Calculated properties

Compound  Space group  Method  Enthalpy of formation [eV per atom]
monoclinic K₃La₂NdTe₆  C2/m  r²SCAN+rVV10  -1.7